Calculated properties

According to DFT (r2SCAN), a cubic Ti4P3(310) slab (space group I-43d, no. 220) (outermost layer P, subsurface Ti) has a workfunction of 4.16 eV.
At the DFT (r2SCAN) level, an orthorhombic Al4AuPdCa2(001) slab (space group Amm2, no. 38) (outermost layer Ca, subsurface 2 Al and Pd) shows a workfunction of 2.66 eV.
According to DFT (r2SCAN), an orthorhombic Pt2LaSr(100) slab (space group Amm2, no. 38) (outermost layer a half-occupied layer of SrPt, subsurface LaPt) has a workfunction of 2.45 eV.
At the DFT (r2SCAN) level, a cubic TiRu2Ge(100) slab (space group Fm-3m, no. 225) (outermost layer 2 Ru, subsurface TiGe) shows a workfunction of 4.06 eV.